Within r2SCAN, Sr3Ag4Si2 [C2/m] is found to have a plasma frequency of 2.92 eV, a rms Fermi velocity of 4.41 ×10⁵ m/s, a resistivity times mean free path of 31.2 ×10⁻¹⁶ Ω m², a lowest plasma frequency of 0.69 eV, a highest plasma frequency of 3.62 eV and a resistivity times mean free path along best axis of 18.8 ×10⁻¹⁶ Ω m². Within r²SCAN+rVV10, Ag3ZrTe4 [P-43m] is found to have a unscreened plasma energy of free electrons of 2.15 eV, a lowest plasmon of 4.94 eV, a width of clear window above plasmon of 0.00 eV, a sunlight absorbed by an opaque piece of 74 %, a daylight through a 10 nm film of 76 % and a mean interband ε2 from 800 to 2500 nm of 4.1. Within r2SCAN, Sc2NbFe9 [R-3m] is found to have a plasma frequency of 3.14 eV, a rms Fermi velocity of 3.22 ×10⁵ m/s, a resistivity times mean free path of 17.3 ×10⁻¹⁶ Ω m², a lowest plasma frequency of 2.83 eV, a highest plasma frequency of 3.28 eV and a resistivity times mean free path along best axis of 15.7 ×10⁻¹⁶ Ω m². Within r2SCAN, Sr2PdPtN2 [Pmmm] is found to have a mean Bader charge (Sr) of 1.47 e, a mean Bader charge (Pd) of -0.14 e, a mean Bader charge (Pt) of -0.17 e and a mean Bader charge (N) of -1.31 e.